bare (110)-oriented molybdenum surface, Cl atom (in Cl4W; bonded to W, and to 2 Mo of the surface) of the adsorbed product of the step WCl5 → WCl4* + Cl*, θ = 0.89 nm⁻² by r²SCAN on r²SCAN+rVV10 geometries (remark: the product may have lower forms) → Cl Bader charge (ground state) -0.63 e, final-state partial charge on Cl from Bader analysis, including the charge of the core hole -0.09 e, core-hole-induced increase in the adsorbate's Bader electron count (overestimates CT) 0.64
clean CoSi2(111) surface with Si–Co–Si trilayer termination, Cl atom (bonded to Ti; Cl-Ti 2.22 Å) of intact adsorbed TiCl4, θ = 0.91 nm⁻² by r²SCAN on r²SCAN+rVV10 geometries (remark: at best metastable, as a reacted form is lower) → Cl Bader charge (ground state) -0.54 e, final-state partial charge on Cl from Bader analysis, including the charge of the core hole 0.02 e, core-hole-induced increase in the adsorbate's Bader electron count (overestimates CT) 0.66
clean RuAl(110), Cl atom (in ClIn; bonded to In, and to Ru of the surface) of reacted InCl3 (split into ClIn (on Ru) and 2 × Cl (on Al and Ru)), θ = 1.00 nm⁻² by r²SCAN on r²SCAN+rVV10 geometries (remark: other products may be lower) → Cl Bader charge (ground state) -0.57 e, final-state partial charge on Cl from Bader analysis, including the charge of the core hole -0.03 e, core-hole-induced increase in the adsorbate's Bader electron count (overestimates CT) 0.65
Ru(0001)-p(2×2)-O (θ = 1/4, hcp sites), Cl atom (bonded to Si, and to Ru of the surface) of intact adsorbed SiH2Cl2, θ = 0.99 nm⁻² by r²SCAN on r²SCAN+rVV10 geometries (remark: at best metastable, as a reacted form is lower) → Cl Bader charge (ground state) -0.70 e, final-state partial charge on Cl from Bader analysis, including the charge of the core hole -0.09 e, core-hole-induced increase in the adsorbate's Bader electron count (overestimates CT) 0.39
α-SiO2(0001) (quartz) with 9.7 geminal Si–OH groups per nm², Cl atom (bonded to Al; accepting an H bond from O) of intact adsorbed AlMe2Cl, θ = 0.70 nm⁻² by r²SCAN on r²SCAN+rVV10 geometries → Cl Bader charge (ground state) -0.81 e, final-state partial charge on Cl from Bader analysis, including the charge of the core hole 0.00 e, core-hole-induced increase in the adsorbate's Bader electron count (overestimates CT) 0.10
adsorbate-free Si(100) with buckled Si-Si dimers in a p(2×2) arrangement, Cl atom (in ClH2Si; bonded to Si) of reacted SiH2Cl2 (split into ClH2Si (on Si) and Cl (on Si)), θ = 0.85 nm⁻² by r²SCAN on r²SCAN+rVV10 geometries (remark: other products may be lower) → Cl Bader charge (ground state) -0.77 e, final-state partial charge on Cl from Bader analysis, including the charge of the core hole -0.01 e, core-hole-induced increase in the adsorbate's Bader electron count (overestimates CT) 0.52
clean monoclinic ZrO2(-111) surface, Cl atom (bonded to 2 Zr of the surface) of reacted SiCl4 (split into Cl3Si (on O and Zr) and Cl (on Zr)), θ = 0.75 nm⁻² by r²SCAN on r²SCAN+rVV10 geometries (remark: other products may be lower) → Cl Bader charge (ground state) -0.72 e, final-state partial charge on Cl from Bader analysis, including the charge of the core hole 0.00 e, core-hole-induced increase in the adsorbate's Bader electron count (overestimates CT) 0.23
clean β-Ga2O3(010) surface, Cl atom (bonded to 2 Ga of the surface) of the adsorbed product of the step MoO2Cl2 → MoO2Cl* + Cl*, θ = 0.73 nm⁻² by r²SCAN on r²SCAN+rVV10 geometries (remark: the surface is metastable, as it has a lower form; the product may have lower forms) → Cl Bader charge (ground state) -0.55 e, final-state partial charge on Cl from Bader analysis, including the charge of the core hole 0.09 e, core-hole-induced increase in the adsorbate's Bader electron count (overestimates CT) 0.32
bare NiSi (010) substrate (Pnma axes, b < a, c), Cl atom (bonded to Si of the surface; one of 3 alike) of reacted InCl3 (split into In (on Ni) and 3 × Cl (on Si)), θ = 0.89 nm⁻² by r²SCAN on r²SCAN+rVV10 geometries (remark: the thin slab distorts; the surface is metastable, as it has a lower form; other products may be lower) → Cl Bader charge (ground state) -0.75 e, final-state partial charge on Cl from Bader analysis, including the charge of the core hole -0.10 e, core-hole-induced increase in the adsorbate's Bader electron count (overestimates CT) 0.48, range of initial-state Cl 2p3/2 core-level shifts among like atoms (max − min) 0.37 eV
amorphous InGaZnO4 with 6.9 OH per nm², Cl atom (in Cl4Si2; bonded to Si; one of 4 alike) of the adsorbed product of the step O-H* + O-Si(SiCl3)Cl2* → (O)2Si(SiCl3)Cl* + HCl (earlier: Si2Cl6 binds at O-H and loses Cl as HCl; SiCl3 = trichlorosilyl), coverage 0.86 per nm² by r²SCAN on r²SCAN+rVV10 geometries (remark: one small patch, and a learned potential made the glass; the surface is metastable, as it has a lower form; the product may have lower forms) → Cl Bader charge (ground state) -0.74 e, final-state partial charge on Cl from Bader analysis, including the charge of the core hole 0.03 e, core-hole-induced increase in the adsorbate's Bader electron count (overestimates CT) 0.11, range of initial-state Cl 2p3/2 core-level shifts among like atoms (max − min) 0.38 eV
bare (111)-oriented iridium surface, Cl atom (in Cl3Sn; bonded to Sn, and to Ir of the surface; one of 3 alike) of reacted SnCl4 (split into Cl3Sn (on Ir) and Cl (on Ir)), θ = 0.98 nm⁻² by r²SCAN on r²SCAN+rVV10 geometries (remark: other products may be lower) → Cl Bader charge (ground state) -0.49 e, final-state partial charge on Cl from Bader analysis, including the charge of the core hole 0.00 e, core-hole-induced increase in the adsorbate's Bader electron count (overestimates CT) 0.65, range of initial-state Cl 2p3/2 core-level shifts among like atoms (max − min) 0.27 eV
OH-terminated m-HfO2(-111) (terminal OH: 2.3 nm⁻², bridging OH: 2.3 nm⁻²), Cl atom (in Cl5Si2; bonded to Si; Cl-Si 2.04 Å; one of 2 alike) of reacted Si2Cl6 (split into Cl5Si2 (on Hf and O) and Cl (on Hf)), θ = 0.76 nm⁻² by r²SCAN on r²SCAN+rVV10 geometries (remark: other products may be lower) → Cl Bader charge (ground state) -0.73 e, final-state partial charge on Cl from Bader analysis, including the charge of the core hole 0.01 e, core-hole-induced increase in the adsorbate's Bader electron count (overestimates CT) 0.16, range of initial-state Cl 2p3/2 core-level shifts among like atoms (max − min) 0.24 eV
a-Al2O3 (7.2 OH/nm²), Cl atom (bonded to Mo; accepting 2 H bonds from O; one of 4 alike) of intact adsorbed MoOCl4, θ = 0.90 nm⁻² by r²SCAN on r²SCAN+rVV10 geometries (remark: one small patch, and a learned potential made the glass; the surface is metastable, as it has a lower form) → Cl Bader charge (ground state) -0.49 e, range of initial-state Cl 2p3/2 core-level shifts among like atoms (max − min) 0.22 eV
TiSi2 (Fddd), Cl bound to the Si vacancy, chlorine with 5 Ti and 9 Si in its coordination shell by r²SCAN → partial charge on chlorine from Bader analysis -0.83 e, Bader atomic volume of chlorine 16.7 Å³
bare Co(0001), Cl atom (bonded to 3 Co of the surface; one of 2 alike) of reacted Si(nPr)Cl3 (split into C3H7ClSi (on Co) and 2 × Cl (on Co)), coverage 1.19 per nm² by r²SCAN on r²SCAN+rVV10 geometries (remark: other products may be lower) → Cl Bader charge (ground state) -0.56 e, final-state partial charge on Cl from Bader analysis, including the charge of the core hole -0.05 e, core-hole-induced increase in the adsorbate's Bader electron count (overestimates CT) 0.59, range of initial-state Cl 2p3/2 core-level shifts among like atoms (max − min) 0.08 eV
gaseous titanium tetrachloride (TiCl4), Cl atom (bonded to Ti; one of 4 alike), isolated, in vacuum by r²SCAN on r²SCAN+rVV10 geometries → Cl Bader charge (ground state) -0.50 e, final-state partial charge on Cl from Bader analysis, including the charge of the core hole 0.14 e
bare (111)-oriented aluminum surface, Cl atom (bonded to Al of the surface; Cl-surface Al 2.09 Å) of the adsorbed product of the step MoO2Cl* → MoO2* + Cl* (earlier: MoO2Cl2 dissociates at its bond to Cl), θ = 0.91 nm⁻² by r²SCAN on r²SCAN+rVV10 geometries (remark: the product may have lower forms) → Cl Bader charge (ground state) -0.81 e, final-state partial charge on Cl from Bader analysis, including the charge of the core hole -0.04 e, core-hole-induced increase in the adsorbate's Bader electron count (overestimates CT) 0.36
bare (111)-oriented copper surface, Cl atom (in Cl2OP; bonded to P) of reacted POCl3 (split into Cl2OP (on Cu) and Cl (on Cu)), θ = 1.14 nm⁻² by r²SCAN on r²SCAN+rVV10 geometries (remark: other products may be lower) → Cl Bader charge (ground state) -0.55 e, final-state partial charge on Cl from Bader analysis, including the charge of the core hole 0.04 e, core-hole-induced increase in the adsorbate's Bader electron count (overestimates CT) 0.66
β-Si3N4(0001) termination carrying 6.0 NH2 + 6.0 NH per nm², Cl atom (in Cl3Zr; bonded to Zr) of the adsorbed product of the step N-H* + ZrCl4 → N-ZrCl3* + HCl, θ = 0.67 nm⁻² by r²SCAN on r²SCAN+rVV10 geometries (remark: the product may have lower forms) → Cl Bader charge (ground state) -0.69 e, final-state partial charge on Cl from Bader analysis, including the charge of the core hole 0.04 e, core-hole-induced increase in the adsorbate's Bader electron count (overestimates CT) 0.24
bare (110)-oriented tungsten surface, Cl atom (bonded to 3 W of the surface; one of 2 alike) of the adsorbed product of the step MoCl4* → MoCl3* + Cl* (earlier: MoCl5 dissociates at its bond to Cl), θ = 0.88 nm⁻² by r²SCAN on r²SCAN+rVV10 geometries (remark: the product may have lower forms) → Cl Bader charge (ground state) -0.64 e, final-state partial charge on Cl from Bader analysis, including the charge of the core hole -0.12 e, core-hole-induced increase in the adsorbate's Bader electron count (overestimates CT) 0.55, range of initial-state Cl 2p3/2 core-level shifts among like atoms (max − min) 0.23 eV